Calculated properties

We ran r²SCAN on α-WO3 [P4/nmm] (remark: doubtful) and found that its average electron effective mass is 0.27 m_e. Measurements on WO3 (P21/c) find an electron mass of 0.9 m_e (298 K, approximate value).
We ran HSE06 on Au3Mg [I4/mmm] and found that its second-order elastic constant C13 is 111.5 GPa, its second-order elastic constant C33 is 149.5 GPa, its second-order elastic constant C44 is 50.20 GPa, its Poisson's ratio νH in the Hill approximation is 0.379, its longitudinal wave velocity of the polycrystalline aggregate is 3.321 km s⁻¹ and its transverse wave speed cT in a polycrystalline solid is 1.468 km s⁻¹.